Compound	Space group	Functional	Result
Ti2PdSn	I4/mmm	r²SCAN	shear modulus 40.6 GPa; modulus of elasticity in tension 111 GPa; universal anisotropy index (5G_V/G$_R$ + K$_V$/K$_R$ − 6) 6.6
Sn$_3$Pd$_4$MgSr$_2$	P$\bar{4}$m2, no. 115	r²SCAN	shear modulus 11.3 GPa; modulus of elasticity in tension 32.4 GPa; universal anisotropy index (5G_V/G$_R$ + K$_V$/K$_R$ − 6) 1.5
InFeSc$_2$	P4/mmm, no. 123	r²SCAN	shear modulus 39.2 GPa; modulus of elasticity in tension 100 GPa; universal anisotropy index (5G_V/G$_R$ + K$_V$/K$_R$ − 6) 0.29
V2CrPd	P4/mmm	r²SCAN	shear modulus 48.8 GPa; modulus of elasticity in tension 132 GPa; universal anisotropy index (5G_V/G$_R$ + K$_V$/K$_R$ − 6) 0.27
RhCoMnTi	F$\bar{4}$3m, no. 216	r²SCAN	shear modulus 63.6 GPa; modulus of elasticity in tension 170 GPa; universal anisotropy index (5G_V/G$_R$ + K$_V$/K$_R$ − 6) 1.8
Ir$_3$Hf$_2$Ca	P4/mmm, no. 123	r²SCAN	shear modulus 53.6 GPa; modulus of elasticity in tension 143 GPa; Poisson's ratio 0.33; theoretical density 14.6 g/cm^3; bulk modulus under hydrostatic loading 141 GPa; universal anisotropy index (5G_V/G$_R$ + K$_V$/K$_R$ − 6) 0.35
InZn$_3$Ca	Cmme, no. 67	r²SCAN	shear modulus 24.4 GPa; universal anisotropy index (5G_V/G$_R$ + K$_V$/K$_R$ − 6) 0.49
SnGa$_4$Zn$_3$La$_2$	P$\bar{4}$m2, no. 115	r²SCAN	shear modulus 30.3 GPa; modulus of elasticity in tension 80.0 GPa; universal anisotropy index (5G_V/G$_R$ + K$_V$/K$_R$ − 6) 0.45
AuCu$_2$Y$_4$Sb$_8$	I$\bar{4}$2m, no. 121	r²SCAN	shear modulus 23.4 GPa; modulus of elasticity in tension 63.4 GPa; universal anisotropy index (5G_V/G$_R$ + K$_V$/K$_R$ − 6) 0.26
Sn$_2$AgSeS$_3$	R$\bar{3}$m, no. 166	r²SCAN+rVV10	shear modulus 9.6 GPa; modulus of elasticity in tension 26.7 GPa; bulk modulus under hydrostatic loading 30.6 GPa; universal anisotropy index (5G_V/G$_R$ + K$_V$/K$_R$ − 6) 5.0
Cr2Co21B6	Fm-3m	r²SCAN	shear modulus 84.8 GPa; modulus of elasticity in tension 225 GPa
Nd2Ir2O7	Fd-3m	r²SCAN	shear modulus 83.1 GPa; modulus of elasticity in tension 220 GPa; universal anisotropy index (5G_V/G$_R$ + K$_V$/K$_R$ − 6) 0.05
FeLa	R$\bar{3}$m, no. 166	r²SCAN+rVV10	shear modulus 10.3 GPa; modulus of elasticity in tension 27.2 GPa; universal anisotropy index (5G_V/G$_R$ + K$_V$/K$_R$ − 6) 2.4
In$_4$Pd$_3$Rh	P4/mmm, no. 123	r²SCAN	shear modulus 33.8 GPa; modulus of elasticity in tension 94.0 GPa; universal anisotropy index (5G_V/G$_R$ + K$_V$/K$_R$ − 6) 3.6
Sr2Cu3AgSn4	P-4m2	r²SCAN	shear modulus 22.1 GPa; universal anisotropy index (5G_V/G$_R$ + K$_V$/K$_R$ − 6) 0.31
LaCu2Ga2	I4/mmm	r²SCAN	shear modulus 30.9 GPa; modulus of elasticity in tension 83.4 GPa; Poisson's ratio 0.35; universal anisotropy index (5G_V/G$_R$ + K$_V$/K$_R$ − 6) 1.0
Co$_3$TeO$_8$	C2/m, no. 12	r²SCAN+U+rVV10	shear modulus 56.6 GPa; modulus of elasticity in tension 139 GPa; Poisson's ratio 0.22; theoretical density 5.67 g/cm^3; bulk modulus under hydrostatic loading 46.9 GPa; universal anisotropy index (5G_V/G$_R$ + K$_V$/K$_R$ − 6) 12